HSE run on O vacancy with added NH near the a-HfO2/a-In2O3 interface, 5.4 Å into the a-HfO2 from interface 1 (remark: one site in one model; a nearby site is lower; a lower state of another sort isn't counted; a lower structure may be missing; not checked against measurements) finished: BE w.r.t. free NH radical (EF at amorphous In2O3 CB minimum, positive = bound) = 3.91 eV
HISS run on O vacancy with added NH near the a-Al2O3/a-InGaZnO4 interface, 2.0 Å into the a-Al2O3 from interface 1 (remark: one site in one model; not checked against measurements) finished: Eb (positive if bound) relative to an isolated NH radical at fixed charge +1 = 4.03 eV, Eb (positive if bound) relative to an isolated NH radical at fixed charge 0 = 5.44 eV